According to r²SCAN, Sc4CoPdCu2 in R-3m has a Sc 3d orbital occupancy per atom of 1.9, a DOS-weighted average of E − EF over occupied Sc 3d states of -1.97 eV, a Co 3d orbital occupancy per atom of 7.9, a DOS-weighted average of E − EF over occupied Co 3d states of -1.95 eV, a Pd 4d orbital occupancy per atom of 9.3 and a DOS-weighted average of E − EF over occupied Pd 4d states of -3.75 eV.
According to r2SCAN+rVV10, BaAl2Te4 in I422 has a dE_g/dP of -66.6 meV/GPa, a theoretical hydrostatic deformation potential of the gap (dE_g/dlnV) of 1.76 eV, a theoretical slope of the minimum direct gap vs. ln(V/V0) of 0.01 eV and a bulk modulus −V(∂P/∂V) of 26.4 GPa.
At the r²SCAN level, V2Ni9Al in P4/mmm shows a ⟨V_Bader⟩(V) of 9.0 Å^3, a ⟨V_Bader⟩(Ni) of 12.0 Å^3 and a ⟨V_Bader⟩(Al) of 5.2 Å^3.
At the r2SCAN+rVV10 level, Cu2ScTe3 in P2_1/m shows a Drude plasma frequency of 2.46 eV, an RMS Fermi velocity of 4.22 ×10⁵ m/s, a figure of merit ρ0λ of 35.9 ×10⁻¹⁶ Ω m², a plasma frequency along the direction where it is lowest of 1.37 eV, a largest principal value of ωp of 3.47 eV and a ρλ product along the best axis of 18.7 ×10⁻¹⁶ Ω m².
According to r2SCAN+rVV10 shifted to the HSE06 gap, Si2O3(OH)2 in C2 has a direct optical absorption onset E_onset at 1 μm⁻¹ of 8.85 eV, a theoretical absorption onset relative to the band gap of 1.27 eV, a direct optical absorption onset E_onset at 10 μm⁻¹ of 9.33 eV, an absorption coefficient at 589 nm from direct transitions of 0.00 per μm and a photovoltaic efficiency limit of a 0.5 μm film from direct optical transitions of 0.0 %.
At the r²SCAN level, Zr3Ti3Au2 in Pmm2 (remark: metallic, and in good metals electrons carry most of the heat) shows a Pugh ratio (K/G) of 2.03, a vl of 4.89 km s⁻¹, a transverse sound velocity of 2.67 km s⁻¹, an average acoustic velocity of 2.98 km s⁻¹, a TD of 333 K and a κ_min of 0.80 W/(m·K).
At the r²SCAN level, La4O4BrCl3 in P4mm shows a theoretical minimum vertical gap between the valence and conduction bands of 4.46 eV.
At the r²SCAN level, Li4Ba2SrAs4 in Immm shows an energy separation between the two highest valence bands of 0.45 eV.
According to HSE06, Ba3Ca(CN2)N2 in Pnma has a theoretical minimum vertical gap between the valence and conduction bands of 2.32 eV and a theoretical energy gap including spin-orbit interaction of 2.27 eV.
At the r2SCAN+rVV10 level, BiSbTe2 in P3m1 shows a DOS(EF) of 0.006 per eV per atom.
According to r2SCAN + spin-orbit coupling, phase III KNO3 has a VB spin splitting of 0.00 meV and a spin-orbit-induced spin splitting in the conduction band of 0.00 meV.
At the r²SCAN level, YScS3 in Pnma shows an electron effective mass of 1.40 m0.
At the r²SCAN level, Ta4MnFe3 in P4/mmm shows an absorptive part ε2 of the interband dielectric function averaged from 800 to 2500 nm of 29.
According to r2SCAN+U+rVV10, Rb2FeI4 in P2_1 has an average Rb Bader charge of 0.84 e, an average Fe Bader charge of 1.01 e and an average I Bader charge of -0.67 e.
According to r²SCAN, ScTi3Fe8 in R3m has a smallest iron–iron separation d_min of 2.42 Å, a dNN(Ti–Fe) of 2.82 Å and a dNN(Sc–Fe) of 2.86 Å.
According to r²SCAN, Pd8CuZn2 in C2/m has a resistivity × MFP, worst axis of 17.2 ×10⁻¹⁶ Ω m².
According to r²SCAN, TbCrB4 in Pbam has a principal component of the electric field gradient at the chromium site of 2.42 ×10²¹ V/m², an EFG asymmetry parameter η at the Cr site of 0.55, a modulus of the chromium nuclear quadrupole coupling e²Qq/h of 8.77 MHz and a highest zero-field quadrupole resonance frequency of the Cr nuclei of 4.60 MHz.
According to r²SCAN, Al2Si2O7 in C2/m has an effective mass of conduction electrons along a direction inclined 8° to the reciprocal lattice vector a* of 0.41 m0, an effective mass of electrons along the crystallographic b axis of 0.44 m0 and an electron effective mass at 8° from the c axis of 0.46 m0.
At the r2SCAN+rVV10 shifted to the HSE06 gap level, Ba5In4Te4S7 in Imm2 shows a RI at 589 nm (along a) of 2.80, a refractive index nb at 589 nm of 2.63 and a RI at 589 nm (along c) of 2.61.
At the r2SCAN+rVV10 level, Y3PdTe2 in C2/m shows a dNN(Y–Pd) of 2.84 Å and a dNN(Y–Te) of 3.03 Å.
According to r²SCAN, Mg2Ga6Sn in Imm2 has a lightness (L*) of 89, a CIE 1976 a* coordinate of 0.00, a CIELAB b* of 0.00 and a C* value in CIELAB color space of 1.
At the r²SCAN level, La2Ni12P7 in P-6 shows a volume-normalised absorption cross-section of a small spherical particle in water over 400–700 nm of 18 μm²/μm³ and a volume-normalised absorption cross-section of a small spherical particle in water over 700–1350 nm of 6.4 μm²/μm³.
At the r2SCAN+rVV10 level, C9H15BN8 in P-1 shows an effective mass of holes at 2° to the a-axis of 12 m0 and a valence-band hole effective mass at an angle of 8° to c of 25 m0.
At the HSE06 level, MnGa2Br6Cl2 in C2/m shows a largest unsigned sphere-projected magnetic moment among manganese sites of 4.56 μ_B.
According to r2SCAN+rVV10, HgPu(SO4)2 in C2/m has a density of states at the Fermi energy including spin-orbit interaction of 0.14 per eV per atom.
According to r²SCAN, TaPdP2 in Pnma has a volume of 15 Å3/atom.
According to r²SCAN, CaLa3Rh2 in C2/m has a Ca 3d partial density of states at the Fermi level per eV per Ca atom of 0.35, a La 5d partial density of states at the Fermi level per eV per La atom of 0.97, a La 4f partial density of states at the Fermi level per eV per La atom of 0.072 and a Rh 4d partial density of states at the Fermi level per eV per Rh atom of 0.11.
At the r²SCAN level, HfFe4Ge6 in I-42m shows a dNN(Fe–Ge) of 2.27 Å and a dNN(Hf–Fe) of 2.89 Å.
According to HSE06, chalcopyrite CuAlSe2 has a theoretical minimum vertical gap between the valence and conduction bands of 2.28 eV and a theoretical energy gap including spin-orbit interaction of 2.26 eV. Measurements on it find a band gap of 2.65 eV (chalcopyrite, 110 K, direct) and a band gap of 2.7 eV (chalcopyrite, direct).
At the r²SCAN level, Mn2NiSi in I-4m2 shows a reflectivity (450 nm) of 48 %, a reflectivity (550 nm) of 50 %, a reflectivity (633 nm) of 53 % and a reflectivity (650 nm) of 54 %.
According to r2SCAN shifted to the HSE06 gap, BaTeO3 in P2_1/m has a direct optical absorption onset E_onset at 1 μm⁻¹ of 3.90 eV, a theoretical absorption onset relative to the band gap of 0.01 eV, a direct optical absorption onset E_onset at 10 μm⁻¹ of 4.70 eV, an absorption coefficient at 589 nm from direct transitions of 0.00 per μm and a photovoltaic efficiency limit of a 0.5 μm film from direct optical transitions of 0.1 %.
At the r2SCAN+rVV10 level, NaGaBr3 in P2_1/m shows a dNN(Ga–Br) of 2.39 Å and a dNN(Na–Br) of 2.89 Å.